DFT results

Crystal & System & Method & Remark & EIS − [E(neutral passivated site) + E(HCl, gas)] [eV] & Relative energy of the final state (zero = neutral passivated site alone + HCl gas) [eV] \\
\hline
near-interface Si dangling bond backed by three Si, HfO2 on Si(001) & 0.7 Å into the Si from interface 2, the lower (001) face of Si against HfO2, total charge 0, reaction: among the atoms of Si-H + HCl, a step that breaks Si-H, O-H and Hf-Cl and forms Si-Cl, Hf-Cl, Hf-H and H-H & r2SCAN+rVV10 & one path at one site in one model; not checked against measurements & -0.69 & -0.83 \\